Formula & Symmetry & Functional & Result \\
\hline
orthorhombic Fe1 Sb3 Sm1 & Pbcm & DFT-r2SCAN & avg. Bader charge (Sm) 1.53 e; avg. Bader charge (Fe) 0.16 e; avg. Bader charge (Sb) -0.56 e \\
rhombohedral Au2 Pd1 Pt1 & R3m & DFT-r2SCAN & avg. Bader charge (Pd) 0.04 e; avg. Bader charge (Pt) -0.07 e; avg. Bader charge (Au) 0.01 e \\
SrNiRhGa2 & I-4m2 & DFT-r2SCAN & avg. Bader charge (Sr) 1.38 e; avg. Bader charge (Ni) -0.36 e; avg. Bader charge (Rh) -0.83 e; avg. Bader charge (Ga) -0.10 e \\
tetragonal B2 Mn5 Nb1 Sc2 & P4/mbm & DFT-r2SCAN & avg. Bader charge (Sc) 1.48 e; avg. Bader charge (Nb) 0.22 e; avg. Bader charge (Mn) -0.17 e; avg. Bader charge (B) -1.17 e \\
Rh4Ir5Pt & C2/m & DFT-r2SCAN & avg. Bader charge (Rh) 0.11 e; avg. Bader charge (Ir) -0.04 e; avg. Bader charge (Pt) -0.23 e \\
orthorhombic Au5 Ba3 & Cmcm & DFT-r2SCAN & avg. Bader charge (Ba) 1.34 e; avg. Bader charge (Au) -0.80 e \\
rhombohedral C2 Co1 Na1 O6 & R-3 & r2SCAN+U & avg. Bader charge (Na) 0.90 e; avg. Bader charge (Co) 1.64 e; avg. Bader charge (C) 2.38 e; avg. Bader charge (O) -1.22 e \\
LaCdSbO & P4/nmm & DFT-r2SCAN & avg. Bader charge (La) 2.01 e; avg. Bader charge (Cd) 0.30 e; avg. Bader charge (Sb) -0.94 e; avg. Bader charge (O) -1.37 e \\
orthorhombic calcium indium sulfide & Cmcm & DFT-r2SCAN & avg. Bader charge (Ca) 1.55 e; avg. Bader charge (In) 1.45 e; avg. Bader charge (S) -1.11 e \\
tetragonal Mg1 Ni1 Y2 & P4/mmm & DFT-r2SCAN & avg. Bader charge (Y) 1.27 e; avg. Bader charge (Mg) -0.54 e; avg. Bader charge (Ni) -2.00 e \\
monoclinic I1 Li2 Na3 O6 & C2/m & DFT-r2SCAN & avg. Bader charge (Na) 0.87 e; avg. Bader charge (Li) 0.90 e; avg. Bader charge (I) 3.57 e; avg. Bader charge (O) -1.33 e \\
Y20Ge12C & P2/m & DFT-r2SCAN & avg. Bader charge (Y) 1.50 e; avg. Bader charge (Ge) -2.23 e; avg. Bader charge (C) -2.58 e \\
Mg2Ir2Ga & P4/mbm & DFT-r2SCAN & avg. Bader charge (Mg) 1.60 e; avg. Bader charge (Ir) -1.78 e; avg. Bader charge (Ga) 0.36 e \\
Rh2In2Ga & Immm & DFT-r2SCAN & avg. Bader charge (Rh) -0.84 e; avg. Bader charge (In) 0.61 e; avg. Bader charge (Ga) 0.47 e \\
monoclinic C$_5$H$_3$CdN$_5$O$_2$ & P2$_1$/c & r2SCAN+rVV10 & avg. Bader charge (Cd) 1.36 e; avg. Bader charge (C) 0.80 e; avg. Bader charge (O) -1.24 e; avg. Bader charge (N) -0.65 e; avg. Bader charge (H) 0.13 e \\
ilmenite-type cadmium metagermanate & - & DFT-r2SCAN & avg. Bader charge (Cd) 1.34 e; avg. Bader charge (Ge) 2.51 e; avg. Bader charge (O) -1.28 e \\
monoclinic Cu1 F4 Ni1 & Pc & r2SCAN+U & avg. Bader charge (Cu) 1.46 e; avg. Bader charge (Ni) 1.51 e; avg. Bader charge (F) -0.74 e \\
orthorhombic strontium hafnium oxide & Cmcm & DFT-r2SCAN & avg. Bader charge (Sr) 1.62 e; avg. Bader charge (Hf) 2.68 e; avg. Bader charge (O) -1.44 e \\
K3Np2ZrS6 & C2/m & r2SCAN+rVV10 & avg. Bader charge (K) 0.79 e; avg. Bader charge (Np) 1.83 e; avg. Bader charge (Zr) 2.01 e; avg. Bader charge (S) -1.34 e \\
tetragonal Mo2 Pd1 Ti3 & P4/mmm & DFT-r2SCAN & avg. Bader charge (Ti) 1.18 e; avg. Bader charge (Mo) -1.10 e; avg. Bader charge (Pd) -1.34 e \\
monoclinic Au4 Sr1 & C2/m & DFT-r2SCAN & avg. Bader charge (Sr) 1.48 e; avg. Bader charge (Au) -0.37 e \\
Rb3CaCe2Se6 & C2/m & r2SCAN+rVV10 & avg. Bader charge (Rb) 0.79 e; avg. Bader charge (Ca) 1.51 e; avg. Bader charge (Ce) 1.87 e; avg. Bader charge (Se) -1.27 e \\
KTlBeBr4 & P21/m & r2SCAN+rVV10 & avg. Bader charge (K) 0.85 e; avg. Bader charge (Tl) 0.73 e; avg. Bader charge (Be) 1.68 e; avg. Bader charge (Br) -0.82 e \\
rhombohedral Cu1 In2 Mn2 Pd3 & R3m & DFT-r2SCAN & avg. Bader charge (Mn) 0.81 e; avg. Bader charge (Pd) -0.77 e; avg. Bader charge (Cu) -0.28 e; avg. Bader charge (In) 0.48 e \\